Simulation summary

Compound	Space group	Case	Functional	Surface energy [J/m^2]
fluorite-type SrCl2	Fm-3m	(110) surface	r²SCAN+rVV10	0.39
pyrite-type PdN2	-	(100) surface plane	DFT (r2SCAN)	0.46